the reaction CH2CHCCH2* → CH2CHCCH* + H* on Ir(211) was studied in rev-vdW-DF2, where its length of the breaking C-H bond in the transition state equals 1.40 Å, its absolute value of the transition-state imaginary frequency, frozen slab equals 575 cm⁻¹, its net Bader charge of the adsorbate at the transition state equals -0.39 e and its zero-point energy correction to the forward activation energy equals -0.17 eV.
Within rev-vdW-DF2, the reaction CHCHCHCHC* + O* → CCHCHCHC* + OH* on Rh(111) is found to have a length of the breaking C-H bond in the transition state of 1.40 Å, a H-O bond length in the transition state (forming bond) of 1.30 Å, an absolute value of the transition-state imaginary frequency, frozen slab of 1669 cm⁻¹, a net Bader charge of the adsorbate at the transition state of -1.14 e and a zero-point energy correction to the forward activation energy of -0.16 eV.